Ti2MnTe6, nanosheet by HLE17 (remark: doubtful) -> workfunction 5.9 eV
Co4Al3Ge [Pmmm], Co-site Mn (Mn_Co) (next to 8 Al), 1 out of 16 by r2SCAN -> density of states within about 0.4 eV of the Fermi energy 0.367 states/eV per atom, spin polarisation near the Fermi level 34.51 %, net magnetic moment of the simulation cell (spin only) 11.43 Bohr magnetons, max. atomic spin moment ms 3.170 Bohr magnetons
WMoRuIr [Pmmm] by r2SCAN -> a 3.856 Å, length of lattice vector b 3.904 Å, cell length c 3.913 Å
La3In4Ge [I4/mcm], In-site Tl (Tl_In), 1 out of 16 by MS-PBEl (remark: doubtful: it includes the strain energy of another functional's geometry) -> substitutional energy 0.1 eV
CaZrO3(10-11) slab [R-3], slab thickness = 9.2 Å by LAK (remark: doubtful: it includes the strain energy of another functional's geometry) -> surface energy 1.4 J m⁻²
Pb2Sn4S3Se3(110) slab [P2/m], slab thickness = 7.2 Å by HSE06 -> theoretical band gap 0.9 eV
NbCo(001) slab [Pnma], slab thickness = 7.5 Å by HISS -> workfunction 4.0 eV
BaRhIrSn2 [P4/nmm] by optB88-vdW -> density of states within about 0.4 eV of the Fermi energy 0.670 states/eV per atom
ScZrTe [P4/nmm], Sc-site W (W_Sc), 1 out of 8 by PET-MAD-S 1.6 (machine-learned potential) -> substitutional energy 3.8 eV
LaRuSn [C2/m] by r2SCAN -> a 11.87 Å, length of lattice vector b 4.867 Å, cell length c 5.178 Å, ρ 8.220 g/cm^3, average nearest-neighbour interatomic distance 2.639 Å, ∠(a, c) of the conventional cell 104.2 degrees
WMo3Se6Te2 [Pmm2], Te-site Sb (Sb_Te), 1 out of 4 by rev-vdW-DF2 (remark: doubtful: the cell isn't fully relaxed) -> net magnetic moment of the simulation cell (spin only) 0.750 Bohr magnetons, max. atomic spin moment ms 0.108 Bohr magnetons
TiW2(101) slab [I4/mmm], slab thickness = 11.9 Å by PBEsol -> density of states within about 0.2 eV of the Fermi energy 0.903 states/eV per atom
BaSr3Zr2S4Te4 [Amm2] by SCAN0 (remark: doubtful: it includes the strain energy of another functional's geometry) -> ΔE_mix vs. I4/mmm Ba2ZrS2Te2 and I4/mmm Sr2ZrS2Te2 2.893 meV/atom
Sc6RuP2 [P31m], Sc-site Ti (Ti_Sc) (11-fold site), 1 out of 18 by r²SCAN+SOC -> density of states within about 0.4 eV of the Fermi energy 0.876 states/eV per atom
GaSH [P1], S-site P (P_S) (site 1 of 2), 1 out of 8 by rVV10 (remark: doubtful: the cell isn't fully relaxed) -> substitutional energy 2.0 eV
Ti2CSb [P63/mmc], (10-10) surface, 13.9 Å film by r2SCAN -> average nearest-neighbour interatomic distance 2.293 Å, separation of the film's two opposite outermost atomic planes 13.30 Å, shortest nearest-neighbor distance 2.023 Å
CuZnAs(11-20) slab [P6_3mc], slab thickness = 6.2 Å by r2SCAN -> average nearest-neighbour interatomic distance 2.377 Å, separation of the film's two opposite outermost atomic planes 4.696 Å, shortest nearest-neighbor distance 2.343 Å
Ca3Au8Sn3 [P-1] by HSE12s -> density of states within about 0.4 eV of the Fermi energy 0.332 states/eV per atom
TaNbN [Cm] by r2SCAN -> heat of formation -1.1 eV per atom
RaCoO6At(11-20) slab [P312], slab thickness = 10.4 Å by HSE06 -> IP 6.8 eV
CsCaMnCl6(100) slab [C2], slab thickness = 10.4 Å by PBEsol -> conduction band minimum below the vacuum level 5.8 eV
MgMn2Cl6 [C2/m], nanosheet, layer count 2 by r²SCAN+rVV10 (remark: not the ground state) -> IP 6.9 eV
TiNi2Te3 [P2_1/m], neutral antisite Ti on the Te sublattice (Ti_Te) (next to 2 Ni and 2 Ti), supercell of 24 atoms by LDA -> density of states within about 0.4 eV of the Fermi energy 0.819 states/eV per atom
InAsS3, sheet by r2SCAN -> a 3.694 Å, length of lattice vector b 6.367 Å, thickness d from the bottommost to the topmost atom 6.362 Å
B2PAs(110) slab [I-42d], slab thickness = 11.5 Å by PET-OMat-S (machine-learned potential) -> surface energy 1.7 J m⁻²
CaAg3In(100) slab [I4mm], slab thickness = 10.3 Å by r²SCAN+SOC (remark: doubtful: it includes the strain energy of another functional's geometry) -> surface energy 0.8 J m⁻²
Ti5Pt3Ni2Ge5 [C2], Ge-site P (P_Ge) (site 1 of 3), 1 out of 10 by HSE06 -> theoretical largest Eg near the Fermi energy 0.905 eV, theoretical E_gap (HOMO-LUMO) 0.000 eV
TiRuAl5 [P4/mmm], Ti-site Hf (Hf_Ti), 1 out of 4 by PBEsol -> density of states within about 0.4 eV of the Fermi energy 0.417 states/eV per atom
YSc4InN6 [P3m1], neutral In-on-Sc antisite (site 4 of 4), 36-atom cell by HISS+SOC -> theoretical largest Eg near the Fermi energy 2.266 eV, theoretical E_gap (HOMO-LUMO) 2.266 eV
SrCaSn(110) slab [F-43m], slab thickness = 10.9 Å by HSE06 -> theoretical band gap 0.8 eV
CaMgAuAl [C2/m], (001) surface, 15.1 Å film by optPBE-vdW -> workfunction 3.5 eV
Ta3C2 [R-3m] by PBEsol -> density of states within about 0.4 eV of the Fermi energy 0.333 states/eV per atom